Computed values

Compound, Space group, Theory, Bulk modulus [GPa]
HfFeRuGe, F-43m, DFT (r2SCAN), 220
gamma-brass Ag9In4, -, DFT (r2SCAN), 89
C14H8Li2O4 (dilithium biphenyldicarboxylate), P21/c, r2SCAN+rVV10, 33
BaMnCuAs2, I-4m2, DFT (r2SCAN), 58
TaMoIr2, P4/mmm, DFT (r2SCAN), 313
UO3 (uranium trioxide), Pm-3m, DFT (r2SCAN), 162
LaAgGa, Imm2, DFT (r2SCAN), 66
Ba5Sb2OSe, P4/mmm, r2SCAN+rVV10, 38